Computed values

TlCrO2Cl2 (Pmm2), sheet, 1 layer by vdW-DF2 -> E_form -1.3 eV per atom
Au3BaSi (#107), neutral Ba self-interstitial, 25-atom cell by MGGAC -> DOS near E_F (about ±0.4 eV) 0.349 states/eV per atom